DFT results

## Pb3SiO5 [P21]
r2SCAN results
G-modulus: 29 GPa
E: 68 GPa

## Pb2TeS [R-3m], neutral S vacancy, S-rich
r2SCAN results
E_f: 2.34 eV

## orthorhombic TiV2C [No. 63], P as a dilute alloying solute
r2SCAN results
E_sol(P_C): -2.76 eV
enthalpy of solution of P substituting for C at the solubility limit: 0.42 eV
P_C defect relaxation volume ΔV_rel: 8.8 Å³

## BiScSe3 [P21/m]
G0W0 with spin-orbit coupling results
calculated VBM–CBM gap: 1.22 eV

## Magnéli phase trivanadium pentoxide [No. 13], double counting: following, kelvin: 600
r2SCAN+DMFT at 600 K, paramagnetic results
largest long-lived local moment of the paramagnet along a single axis from dynamical mean-field theory: 1.93 Bohr magnetons
largest equal-time local moment ⟨m_z²⟩^(1/2) from dynamical mean-field theory (DMFT): 2.16 Bohr magnetons

## rock-salt tin monoarsenide [No. 225]
r2SCAN results
density ρ: 6.77 g/cc
cohesive energy per atom: 3.11 eV per atom
electronic DOS g(E_F): 0.31 per eV per atom

## hexagonal gadolinium oxysulphide [No. 164]
r2SCAN+rVV10 results
K_0: 125 GPa

## monoclinic SrRh3Sb2 [No. 12]
PBEsol results
K_0: 126 GPa